First-principles data

According to r2SCAN+rVV10 on rescaled rev-vdW-DF2 geometries, subsurface interstitial F under the Sc-terminated ScSi(010) surface (axes c < a < b, the most weakly bound atom of an adsorbed layer of 10.3 F atoms/nm² (6 per cell), with the others left on the surface, most stable site up to 2.15 Å deep) (remark: the same calculation in rev-vdW-DF2 missed its lab check on pure metals; metastable, as a structure with another adatom moved lies lower) has an E − E(F on surface) of 1.28 eV. According to r2SCAN+rVV10 on rescaled rev-vdW-DF2 geometries, interstitial fluorine just below the palladium (111) surface (6 F adatoms per cell (10.1 nm⁻²), the most weakly bound one moved to its preferred subsurface site no deeper than 2.15 Å while the rest remain adsorbed) (remark: the same calculation in rev-vdW-DF2 missed its lab check on pure metals; a host atom moved far off its site; metastable, as a structure with a displaced host atom lies lower; reference state: metastable, as a structure with a displaced host atom lies lower) has an E − E(F on surface) of 0.32 eV. According to r2SCAN+rVV10 on rescaled rev-vdW-DF2 geometries, interstitial F in the subsurface of Si-terminated Mo3Si(110) (least tightly bound of 3 adsorbed F per cell (4.4 per nm²), incorporated at its most favorable site 2.15 to 4.3 Å into the slab, with the others kept on the surface) (remark: the same calculation in rev-vdW-DF2 missed its lab check on pure metals) has an E − E(F on surface) of 5.40 eV. At the BEEF-vdW on rescaled rev-vdW-DF2 geometries level, interstitial F in the subsurface of Si-terminated TaSi2(10-12) (least tightly bound of 10 adsorbed F per cell (9.8 per nm²), incorporated at its most favorable site 2.15 to 4.3 Å into the slab, with the others kept on the surface) (remark: the same calculation in rev-vdW-DF2 missed its lab check on pure metals; the layer reconstructs the surface, and other reconstructions may be lower; metastable, as a structure with a displaced host atom lies lower; reference state: metastable, as a structure with a displaced host atom lies lower) shows an E − E(F on surface) of 3.41 eV.